Computed values

When the reaction Mo(NMe2)3* + H2 → MoH(NMe2)2* + HNMe2 on amorphous SiO2 with 4.1 OH per nm², carrying the product of O-H* + Mo(NMe2)4 → O-Mo(NMe2)3* + HNMe2 (1.45 nm² cell) is calculated with rev-vdW-DF2//r2SCAN+rVV10 (remark: not checked against measurements; a structure isn't fully relaxed; one patch of a glass that a learned potential made; the slab has a lower form), the transition-state energy referenced to the reactants at infinite separation is 0.93 eV, the overall reaction energy, separated reactants to separated products is 0.89 eV and the energy of desorption of the volatile product is 0.66 eV.